C5H8O4 (space group C2/c)
functional: r2SCAN+rVV10
electron effective mass: 6.50 m₀

C7H4OCl2 (space group P21)
functional: r2SCAN+rVV10
electron effective mass: 3.40 m₀

MnTa2F12 (space group P-1)
functional: r2SCAN+U+rVV10
electron effective mass: 16.00 m₀

filled skutterudite ThOs4P12
functional: r²SCAN
electron effective mass: 1.00 m₀

Ba3Hf2Se7 (space group Cmmm)
functional: r2SCAN+rVV10
electron effective mass: 0.26 m₀

baghdadite (Ca3ZrSi2O9)
functional: r²SCAN
electron effective mass: 17.00 m₀

Rb2AgBiF6 (space group P21/c)
functional: r²SCAN
electron effective mass: 0.85 m₀

SrHg2O2Cl2 (space group P21/c)
functional: r²SCAN
electron effective mass: 0.47 m₀

Li2Sc2ZrSe6 (space group C2/m)
functional: r²SCAN
electron effective mass: 0.60 m₀

Cs2NaNdI6 (space group Fm-3m)
functional: r2SCAN+rVV10
electron effective mass: 1.30 m₀

K4Tb3TmSe8 (space group R-3m)
functional: r2SCAN+rVV10
electron effective mass: 0.57 m₀

Mg2Sn3O8 (space group C2/m)
functional: r²SCAN
electron effective mass: 0.33 m₀